Simulation summary

- iridium silicide Ir2Si (Pnma), Bi substitutional on Ir (site 1 of 2), 1/16 substitution: r²SCAN+SOC electronic density of states near the Fermi level (within about 0.4 eV) 0.499 states/eV per atom
- PdAl (P213), Ir substituting for Al, 1 in 16: DFT-HSE06 substitution energy E_sub 3.03 eV